Calculated properties

compound	symmetry	system	theory	formation energy of a neutral O vacancy including the random phase approximation correction [eV]
baddeleyite (ZrO$_2$)	-	neutral O-site vacancy ($\mathrm{V_{O}}$)	r2SCAN with the RPA's correction	6.60
rhombohedral CaGdO$_2$	R$\bar{3}$m, #166	neutral O-site vacancy ($\mathrm{V_{O}}$)	r2SCAN with the RPA's correction	6.48
rhombohedral CaSnO$_3$	R$\bar{3}$, #148	neutral O-site vacancy ($\mathrm{V_{O}}$)	r2SCAN with the RPA's correction	5.04
rhombohedral ScIn(BO$_3$)$_2$	R$\bar{3}$, #148	neutral O-site vacancy ($\mathrm{V_{O}}$)	r2SCAN with the RPA's correction	6.29